Calculated properties

At the r2SCANh level, 2H-AlCuO2 shows a calculated band gap Eg of 3.18 eV.
At the HSE06 level, GaInO4Zn (P2_1/m) shows a calculated band gap Eg of 2.86 eV. In experiments on GaInO4Zn (phase not stated), the band gap is 3.4 eV.